[transition-state theory on rev-vdW-DF2//r2SCAN+rVV10] dimerized Si(100)-(2×1) slab bearing one NH2 per dimer along one side of the row and one H per dimer along the other, reaction Si-H* + aniline → Si-NHPh* + H2, 1.18 nm² periodic slab, gas held at 10 Pa (remark: this method missed its lab check on sticking probabilities; with estimated vibrations): log10 of the net rate per site in s⁻¹, ignoring competing reactions (150 °C) = -16.0, log10 of the net rate per site in s⁻¹, ignoring competing reactions (250 °C) = -13.3, log10 of the net rate per site in s⁻¹, ignoring competing reactions (350 °C) = -11.4, log10 of the net rate per site in s⁻¹, ignoring competing reactions (450 °C) = -10.0
[transition-state theory on r2SCAN+rVV10] Cu(111) (clean surface), reaction [C5H4N]* + RuCp2 → C5H5* + [C5H4N]Ru(C5H5)* (RuCp2 = bis(cyclopentadienyl)ruthenium) at a full inhibitor layer of pyridine (bound by pyridine → C5H4N* + ½ H2; 4.7 per nm²), 1.48 nm² periodic slab, gas held at 10 Pa (remark: not checked against measurements; from a constrained structure, not a true saddle; the final products' energy is unknown; with estimated vibrations): log10 of the net rate per site in s⁻¹, ignoring competing reactions (150 °C) = -70.8, log10 of the net rate per site in s⁻¹, ignoring competing reactions (250 °C) = -57.2, log10 of the net rate per site in s⁻¹, ignoring competing reactions (350 °C) = -47.9
[transition-state theory on rev-vdW-DF2//r2SCAN+rVV10] Ir(111) (clean surface), reaction Ru(tmm)(CO)3 → Ru(tmm)(CO)2* + CO* (Ru(tmm)(CO)3 = tricarbonyl(trimethylenemethane)ruthenium), 1.02 nm² periodic slab, gas held at 10 Pa (remark: this method missed its lab check on sticking probabilities; the adsorbed molecule has a nearly broken bond): log10 of the net rate per site in s⁻¹, ignoring competing reactions (150 °C) = 4.2, log10 of the net rate per site in s⁻¹, ignoring competing reactions (250 °C) = 4.2, log10 of the net rate per site in s⁻¹, ignoring competing reactions (350 °C) = 4.0, log10 of the net rate per site in s⁻¹, ignoring competing reactions (450 °C) = 3.8
[transition-state theory on ωB97M-V//r2SCAN+rVV10] amorphous Al2O3 with 7.2 OH per nm², reaction Mo(MeCp)(CO)2(NO) → Mo(MeCp)(CO)(NO)* + CO (Mo(MeCp)(CO)2(NO) = dicarbonyl(methylcyclopentadienyl)(nitrosyl)molybdenum) at a full inhibitor layer of bis(dimethylamino)dimethylsilane (bound by SiMe2(NMe2)2 + H* → SiC4H12N* + C2H7N; 1.8 per nm²), less one molecule per cell,, 1.11 nm² cell, gas at 10 Pa (remark: not checked against measurements; an unconfirmed saddle; one patch of a glass that a learned potential made; the slab has a lower form; with estimated vibrations): log10 of the net rate per site in s⁻¹, ignoring competing reactions (150 °C) = -2.2, log10 of the net rate per site in s⁻¹, ignoring competing reactions (250 °C) = -2.2, log10 of the net rate per site in s⁻¹, ignoring competing reactions (350 °C) = -2.2
[transition-state theory on ωB97M-V//r2SCAN+rVV10] methylated amorphous SiO2 as a model for SiOCH, with 2.8 Si–CH3 nm⁻² and 1.4 OH nm⁻², reaction O-[C4H12NSi]* + Ru(dmpd)2 → O-Ru(dmpd)* + [C4H12NSi]dmpd (Ru(dmpd)2 = bis(2,4-dimethylpentadienyl)ruthenium) at a full inhibitor layer of bis(dimethylamino)dimethylsilane (bound by SiMe2(NMe2)2 + H* → SiC4H12N* + C2H7N; 0.7 per nm²), 1.45 nm² periodic slab, gas held at 10 Pa (remark: not checked against measurements; from a constrained structure, not a true saddle; one patch of a glass that a learned potential made; the final products' energy is unknown; the slab may have a lower form; with estimated vibrations): log10 of the net rate per site in s⁻¹, ignoring competing reactions (150 °C) = -51.6, log10 of the net rate per site in s⁻¹, ignoring competing reactions (250 °C) = -41.9, log10 of the net rate per site in s⁻¹, ignoring competing reactions (350 °C) = -35.3
[transition-state theory on optB88-vdW//r2SCAN+rVV10] non-crystalline TiO2 with 4.1 surface OH groups per square nanometer, reaction O-[C5H13O2Si]* + HfCl4 → O-HfCl3* + [C5H13O2Si]Cl* at a full inhibitor layer of trimethoxy(propyl)silane (bound by Si(nPr)(OMe)3 + H* → SiC5H13O2* + CH4O; 2.0 per nm²), 1.46 nm² periodic slab, gas held at 10 Pa (remark: not checked against measurements; from a constrained structure, not a true saddle; one patch of a glass that a learned potential made; the product can fall back, so it assumes a further step that takes 1 s; the top may be a constrained point on the way into the layer; with estimated vibrations): log10 of the net rate per site in s⁻¹, ignoring competing reactions (150 °C) = -8.7, log10 of the net rate per site in s⁻¹, ignoring competing reactions (250 °C) = -8.2, log10 of the net rate per site in s⁻¹, ignoring competing reactions (350 °C) = -9.2
[transition-state theory on rev-vdW-DF2//r2SCAN+rVV10] Ru(0001) (clean surface), reaction [C2H3O2]* + TiCl4 → Cl* + [C2H3O2]TiCl3* at a full inhibitor layer of acetic acid (bound by AcOH → C2H3O2* + ½ H2; 7.6 per nm²), 1.57 nm² periodic slab, gas held at 10 Pa (remark: not checked against measurements; a chelated product may be lower; a product has no bond to the surface, and might desorb; the adsorbed precursor is ionized, so this holds only at about one per cell; with estimated vibrations): log10 of the net rate per site in s⁻¹, ignoring competing reactions (150 °C) = -18.5, log10 of the net rate per site in s⁻¹, ignoring competing reactions (250 °C) = -15.0, log10 of the net rate per site in s⁻¹, ignoring competing reactions (350 °C) = -12.7
[transition-state theory on r2SCAN+rVV10] bare W(110), reaction Zr(NMe2)4 → C8H23N4Zr* + H* (by C-H scission; Zr(NMe2)4 = tetrakis(dimethylamido)zirconium) at a full inhibitor layer of (dimethylamino)trimethylsilane (bound by SiMe3(NMe2) → SiC5H14N* + ½ H2; 2.0 per nm²), less one molecule per cell,, 1.48 nm² cell, gas at 10 Pa (remark: not checked against measurements; other bonds change too; with estimated vibrations): log10 of the net rate per site in s⁻¹, ignoring competing reactions (150 °C) = 4.2, log10 of the net rate per site in s⁻¹, ignoring competing reactions (250 °C) = 4.1, log10 of the net rate per site in s⁻¹, ignoring competing reactions (350 °C) = 4.1
[transition-state theory on optB88-vdW//r2SCAN+rVV10] AlN(0001) with 0.75 ML NH2 + 0.25 ML NH3 on the surface Al atoms, reaction N-H* + Ru(C6H6)(chd) → N-Ru(C6H6)(chd·H)* (Ru(C6H6)(chd) = (benzene)(1,3-cyclohexadiene)ruthenium), 1.00 nm² periodic slab, gas held at 10 Pa (remark: r2SCAN+rVV10 missed its lab check on sticking probabilities; a lower path may exist; includes a surface proton's move; the polar slab has an unscreened field; the product can fall back, so it assumes a further step that takes 1 s): log10 of the net rate per site in s⁻¹, ignoring competing reactions (150 °C) = -21.9, log10 of the net rate per site in s⁻¹, ignoring competing reactions (250 °C) = -20.6, log10 of the net rate per site in s⁻¹, ignoring competing reactions (350 °C) = -19.7, log10 of the net rate per site in s⁻¹, ignoring competing reactions (450 °C) = -19.1
[transition-state theory on optB88-vdW//r2SCAN+rVV10] amorphous HfO2 with 6.7 OH per nm², reaction O-H* + SiMe3Cl → O-SiMe3* + HCl (SiMe3Cl = chlorotrimethylsilane), 1.19 nm² cell, gas at 10 Pa (remark: r2SCAN+rVV10 missed its lab check on sticking probabilities; a lower path may exist; one patch of a glass that a learned potential made; the adsorbed product is no minimum): log10 of the net rate per site in s⁻¹, ignoring competing reactions (150 °C) = -1.6, log10 of the net rate per site in s⁻¹, ignoring competing reactions (250 °C) = -1.3, log10 of the net rate per site in s⁻¹, ignoring competing reactions (350 °C) = -1.1, log10 of the net rate per site in s⁻¹, ignoring competing reactions (450 °C) = -1.0
[transition-state theory on HSE06-D3(BJ)//r2SCAN+rVV10] amorphous Si3N4 with 4.3 NH2 and 4.3 NH per nm², reaction N-H* + MoCl5 → N-MoCl4* + HCl at a full inhibitor layer of trichloro(propyl)silane (bound by Si(nPr)Cl3 + H* → SiC3H7Cl2* + HCl; 2.6 per nm²), less one molecule per cell,, 1.16 nm² cell, gas at 10 Pa (remark: not checked against measurements; from a constrained structure, not a true saddle; its edge-sharing tetrahedra may be unusually reactive; one patch of a glass that a learned potential made; the separated products may be too high; the slab has a lower form; with estimated vibrations): log10 of the net rate per site in s⁻¹, ignoring competing reactions (250 °C) = -4.0, log10 of the net rate per site in s⁻¹, ignoring competing reactions (400 °C) = -3.5, log10 of the net rate per site in s⁻¹, ignoring competing reactions (550 °C) = -3.2
[transition-state theory on optB88-vdW//r2SCAN+rVV10] bare Co(0001), reaction SiMe2(NMe2)2 → C6H17N2Si* + H* (by C-H scission; SiMe2(NMe2)2 = bis(dimethylamino)dimethylsilane), 0.84 nm² cell, gas at 10 Pa (remark: r2SCAN+rVV10 missed its lab check on sticking probabilities; assumes that the H is carried off; crowded by its periodic images): log10 of the net rate per site in s⁻¹, ignoring competing reactions (150 °C) = 3.4, log10 of the net rate per site in s⁻¹, ignoring competing reactions (250 °C) = 2.0, log10 of the net rate per site in s⁻¹, ignoring competing reactions (350 °C) = 1.1, log10 of the net rate per site in s⁻¹, ignoring competing reactions (450 °C) = 0.4
[transition-state theory on optB88-vdW//r2SCAN+rVV10] TiN(100) (clean surface), reaction [C4H9O3P]H* + HfCl4 → [C4H9O3P]HfCl3* + HCl at a full inhibitor layer of butylphosphonic acid (bound by BuPO3H2 → PC4H10O3* + ½ H2; 5.6 per nm²), less one molecule per cell,, 1.78 nm² periodic slab, gas held at 10 Pa (remark: not checked against measurements; an unconfirmed saddle; the separated products may be too high; with estimated vibrations): log10 of the net rate per site in s⁻¹, ignoring competing reactions (150 °C) = -15.4, log10 of the net rate per site in s⁻¹, ignoring competing reactions (250 °C) = -12.6, log10 of the net rate per site in s⁻¹, ignoring competing reactions (350 °C) = -10.8
[transition-state theory on optB88-vdW//r2SCAN+rVV10] amorphous MoO3 with 4.1 OH per nm² (a model of molybdenum's native oxide), carrying the product of O-H* + MoO2Cl2 → O-MoO2Cl* + HCl, reaction MoO2Cl* + H2 → MoHOCl(OH)*, 1.46 nm² cell, gas at 10 Pa (remark: not checked against measurements; one patch of a glass that a learned potential made; the precursor's own reaction is doubtful; the product can fall back, so it assumes a further step that takes 1 s): log10 of the net rate per site in s⁻¹, ignoring competing reactions (150 °C) = -15.9, log10 of the net rate per site in s⁻¹, ignoring competing reactions (250 °C) = -14.3, log10 of the net rate per site in s⁻¹, ignoring competing reactions (350 °C) = -13.7, log10 of the net rate per site in s⁻¹, ignoring competing reactions (450 °C) = -13.2
[transition-state theory on rev-vdW-DF2//r2SCAN+rVV10] non-crystalline Ta2O5 with 4.7 surface OH groups per square nanometer, reaction O-H* + Hf(NMe2)4 → O-Hf(NMe2)3* + HNMe2 (Hf(NMe2)4 = tetrakis(dimethylamido)hafnium) at a full inhibitor layer of acetylacetone (enol) (bound by Hacac + OH* → C5H7O2* + H2O; 3.1 per nm²), less one molecule per cell,, 1.27 nm² periodic slab, gas held at 10 Pa (remark: not checked against measurements; one patch of a glass that a learned potential made; other bonds change too; the slab has a lower form; with estimated vibrations): log10 of the net rate per site in s⁻¹, ignoring competing reactions (150 °C) = 4.1, log10 of the net rate per site in s⁻¹, ignoring competing reactions (250 °C) = 4.1, log10 of the net rate per site in s⁻¹, ignoring competing reactions (350 °C) = 4.0
[transition-state theory on rev-vdW-DF2//r2SCAN+rVV10] Mo(110) (clean surface), reaction [C6H17N2Si]* + Mo(cht)(CO)3 → [C6H17N2Si]Mo(cht)(CO)2* + CO (Mo(cht)(CO)3 = tricarbonyl(cycloheptatriene)molybdenum) at a full inhibitor layer of bis(dimethylamino)dimethylsilane (bound by SiMe2(NMe2)2 → SiC6H17N2* + ½ H2; 2.0 per nm²), 1.54 nm² periodic slab, gas held at 10 Pa (remark: not checked against measurements; an unconfirmed saddle; with estimated vibrations): log10 of the net rate per site in s⁻¹, ignoring competing reactions (150 °C) = -18.0, log10 of the net rate per site in s⁻¹, ignoring competing reactions (250 °C) = -15.3, log10 of the net rate per site in s⁻¹, ignoring competing reactions (350 °C) = -13.5
[transition-state theory on r2SCAN+rVV10] hydroxylated monoclinic ZrO2(-111) facet bearing 4.5 bridging OH groups per square nanometer, reaction C3H9OSi* + H2 → C3H10OSi + H* at a full inhibitor layer of (dimethylamino)trimethylsilane (bound by SiMe3(NMe2) + H* → SiC3H9* + C2H7N; 3.0 per nm²), 1.33 nm² periodic slab, gas held at 10 Pa (remark: this method missed its lab check on layers' densities and losses; a higher saddle may lie on the way; a lower path may exist): log10 of the net rate per site in s⁻¹, ignoring competing reactions (150 °C) = -16.6, log10 of the net rate per site in s⁻¹, ignoring competing reactions (250 °C) = -11.8, log10 of the net rate per site in s⁻¹, ignoring competing reactions (350 °C) = -8.6, log10 of the net rate per site in s⁻¹, ignoring competing reactions (450 °C) = -6.3